Computed values

At the r²SCAN+rVV10 level, the band of the symmetric N-C stretch of CH3 bonded to N (the lower in wavenumber of 2 such; one mode per cell) at the reacting site after the step Al-O-H* + Hf(NMe2)4 → Al-O-Hf(NMe2)3* + HNMe2 (earlier: AlMe3 monomer binds at O-H and loses Me as CH4, then H2O replaces the grafted group's Me with OH, releasing CH4 (twice)) on α-cristobalite SiO2(101) with 4.9 single silanols per nm² (1.6 nm² cell) (remark: not checked against measurements; the product may have lower forms) shows an infrared intensity (per cell, field normal to the surface) of 5.4 km/mol.

According to DFT (PBEsol), the band of the Si-O stretch of OH bonded to Si (5 modes per cell) at the reacting site before the step O-H* + MoO2Cl2 → O-MoO2Cl* + HCl on Si(111) slab bearing a single chemisorbed OH on every top-layer atom (supercell cross-section 1.2 nm²) (remark: not checked against measurements; an idealized termination; rough, from few k-points) has an infrared intensity (per cell, summed over both in-plane directions) of 59 km/mol.